Computed values

Crystal & Symmetry & Case & Theory & Remark & Result \\
\hline
ordered Mo$_{0.5}$W$_{0.5}$Ni$_2$Si$_3$ & #6 & - & HSE12s & doubtful: it includes the strain energy of another functional's geometry & excess enthalpy over a mechanical mixture of Pmc21 MoNi$_2$Si$_3$ and Pmc21 WNi$_2$Si$_3$ 0.024 meV/atom \\
SnTa$_3$ & #123 & neutral vacancy on the tantalum sublattice (V$_\text{Ta}$) (site 1 of 2), 32-atom cell & mBEEF & - & mean density of states in a window of roughly ±0.4 eV centred on E$_F$ 0.714 states/eV per atom \\
bcc iron & #229 & substitutional silicon impurity (Si$_\text{Fe}$), 1 in 32 & PET-OMat-S (machine-learned potential) & - & energy of substitution -1.25 eV \\
TiIrSi & Pnma & Co substituting for Ti, 1 in 8 & DFT-HSE06 & - & spin polarisation near the Fermi level 2.26 %; total spin magnetic moment of the cell 1.091 Bohr magnetons; maximum site-projected spin moment 1.967 Bohr magnetons \\
ordered Hg$_{0.75}$Zn$_{0.25}$Te(100) & #121 & 12.8 Å film & DFT-r2SCAN & - & mean nearest-neighbour distance 2.799 Å; z$_{max}$ − z$_{min}$ of the slab's atomic positions 13.28 Å; shortest interatomic distance 2.647 Å \\
Bi$_2$Au$_7$AgIn$_4$Sb$_2$ & #8 & - & PET-OMAD-S (machine-learned potential) & - & bulk modulus K 84 GPa \\
HfZrN & P3m1 & (11-20) surface, 8.1 Å film & DFT-HSE06 & doubtful: it includes the strain energy of another functional's geometry & surface energy γ 2.19 J m⁻² \\
Al$_4$CuZnO$_8$ & #216 & - & AM05 & doubtful: it includes the strain energy of another functional's geometry & heat of formation -2.37 eV per atom \\
TeSe(001) & #19 & 11.2 Å film & DFT-r2SCAN & doubtful: it includes the strain energy of another functional's geometry & surface energy γ 0.05 J m⁻² \\
Sn$_2$CaSe$_3$(010) & #12 & 6.3 Å film & DFT-HSE06 & doubtful: it includes the strain energy of another functional's geometry & surface energy γ 0.55 J m⁻² \\
CoTa$_5$(100) & #65 & 9.1 Å film & N12 & doubtful: it includes the strain energy of another functional's geometry & surface energy γ 2.56 J m⁻² \\
CdI2-type hafnium ditelluride & - & - & rVV10 & - & mean density of states in a window of roughly ±0.4 eV centred on E$_F$ 0.258 states/eV per atom \\
ordered Zr$_{0.5}$Ti$_{0.5}$Te$_2$ & #12 & 2D form, 1 layer & r2SCAN+D3(BJ) & - & mean nearest-neighbour distance 2.814 Å; vertical height h between the lowest and highest atoms 3.620 Å; lattice parameter a 3.892 Å; b lattice parameter 13.43 Å \\
K3NiO2 & P42/mnm & (100) surface, 6.0 Å film & DFT-r2SCAN & - & E$_{vac}$ − E$_{CBM}$ 1.55 eV \\
anticotunnite lithium oxide & - & iron incorporated on the lithium sublattice (Fe$_\text{Li}$) (3-fold site), 1 in 16 & DSH & - & theoretical HOMO-LUMO energy gap ΔE$_{HL}$ 4.245 eV; total spin magnetic moment of the cell 3 Bohr magnetons; maximum site-projected spin moment 2.905 Bohr magnetons \\
HfSc$_2$N$_3$ & #164 & carbon incorporated on the nitrogen sublattice (C$_\text{N}$) (next to 3 Hf and 3 Sc), 1 in 12 & DFT-r2SCAN & - & mean density of states in a window of roughly ±0.4 eV centred on E$_F$ 0.154 states/eV per atom \\
GaZn$_3$Ni$_4$ & #51 & neutral vacancy on the gallium sublattice (V$_\text{Ga}$), 32-atom cell, from the pure elements & DFT-HSE06 & doubtful: it includes the strain energy of another functional's geometry & ΔE$_f$ 2.75 eV \\
Al$_3$In$_3$P$_2$As$_4$ & #156 & neutral phosphorus-on-arsenic antisite (P$_\text{As}$) (site 4 of 4), 48-atom cell & Hartree-Fock & - & theoretical widest gap in the density of states around E$_F$ 6.601 eV; theoretical HOMO-LUMO energy gap ΔE$_{HL}$ 6.601 eV \\
IrRu$_5$V$_2$ & #38 & neutral vacancy on the iridium sublattice (v$_\text{Ir}$), 32-atom cell & DFT-PBEsol & - & mean density of states in a window of roughly ±0.4 eV centred on E$_F$ 1.101 states/eV per atom \\
LaCaSi$_2$(001) & #63 & 13.1 Å film & DFT-PBEsol & - & mean density of states in a window of roughly ±0.2 eV centred on E$_F$ 0.482 states/eV per atom \\
Co$_6$CaSb$_4$ & #187 & germanium incorporated on the antimony sublattice (Ge$_\text{Sb}$) (9-fold site), 1 in 12 & DFT-r2SCAN & doubtful & total spin magnetic moment of the cell 14.55 Bohr magnetons; maximum site-projected spin moment 0.971 Bohr magnetons \\
BiIn$_2$LiS$_2$ & #119 & - & DFT-PBEsol & - & mean atomic volume 26.6 Å3/atom \\
BiTiHf(100) & #62 & 10.9 Å film & mTASK & - & mean density of states in a window of roughly ±0.2 eV centred on E$_F$ 0.633 states/eV per atom \\
In$_2$AuPd$_8$ & #12 & - & r2SCAN+SOC & - & mean density of states in a window of roughly ±0.4 eV centred on E$_F$ 0.568 states/eV per atom \\
BaGeAs(11$\bar{2}$0) & #187 & 9.2 Å film & DFT-r2SCAN & - & mean density of states in a window of roughly ±0.2 eV centred on E$_F$ 0.369 states/eV per atom \\
Ba2TaS2Se2 & I4/mmm & (100) surface, 9.5 Å film & HSEsol & doubtful & E$_{vac}$ − E$_F$ 3.17 eV \\
CuNiSrSi & #160 & - & SevenNet-0 (machine-learned potential) & without LO-TO splitting & highest Γ-point phonon frequency 344 cm^-1 \\
Zr$_2$Hf$_3$CN$_4$ & #139 & - & DFT-PBEsol & - & elastic constant C$_{33}$ 594.7 GPa; elastic constant C$_{44}$ 141.0 GPa; Voigt-Reuss-Hill Poisson ratio ν$_{VRH}$ 0.235; longitudinal acoustic velocity (polycrystalline average) 6.735 km/s; transverse wave speed c$_T$ in a polycrystalline solid 3.965 km/s; Θ$_D$ (elastic) 575.7 K \\
Au$_3$HgPt$_4$Zr & #42 & - & DFT-r2SCAN & - & heat of formation -0.29 eV per atom \\
Rh$_3$Zr$_2$Hf & #71 & - & r2SCAN+SOC & doubtful: it includes the strain energy of another functional's geometry & heat of formation -0.92 eV per atom \\
WRh3 & Pm-3m & (111) surface, 11.0 Å film & DFT-r2SCAN & - & mean density of states in a window of roughly ±0.2 eV centred on E$_F$ 0.717 states/eV per atom \\
MgPb2S2Se & P3m1 & (11-20) surface, 6.1 Å film & DFT-HSE06 & - & surface energy γ 0.49 J m⁻² \\